First-principles data

PBEsol predicts that Hf3TiN (Pm-3m) has an isotropic Poisson ratio (VRH) of 0.254, a longitudinal acoustic velocity (polycrystalline average) of 4.967 km/s, a transverse elastic wave velocity in the polycrystal of 2.852 km/s and a Debye temperature (elastic) of 366.2 K.